compound, symmetry, case, functional, E_form [eV per atom], observed
cubic fluorite CeO₂, -, no spin, HSE06+D3, -3.6, CeO2 (Fm-3m): formation enthalpy = -1089.4 kJ/mol (298 K)
ScZr5Be2B10, P2/m, -, r2SCAN meta-GGA, -0.9, -
Dy₂Pb₂O₇, Fd3̄m, -, r2SCAN meta-GGA, -2.3, -
Cu₂BaO₄, I4₁/a, -, HSE06+D3, -1.2, -
TiBa₂O₄, Fmm2, -, r2SCAN meta-GGA, -3.3, TiBa2O4 (P21/c): formation enthalpy = -538 kcal/mol (298 K)
Po₂Te, P3̄m1, -, optB86b-vdW, 0.0, -
Pd₃BaSb₅, P6/mmm, -, r2SCAN meta-GGA, -0.4, -
ZrHfCaN₃, P3m1, -, r2SCAN meta-GGA, -1.9, -